compound, system, method, remark, ¹⁷O quadrupole coupling constant (C_Q) [MHz]
"InGaZnO4 (amorphous, quench rate = 270 K/ps)", "O atom (bonded to 1 In and 3 Zn; 3.32 Å from the defect) at an O vacancy (charge 0; the missing O was bonded to 1 In, 1 Ga and 2 Zn; nearest metals Ga at 1.5 Å, In at 1.9 Å, Zn at 2.2 Å, Zn at 2.5 Å and In at 3.5 Å)", LAK on r2SCAN geometries, such values missed their lab check; a learned potential made the glass, 2.68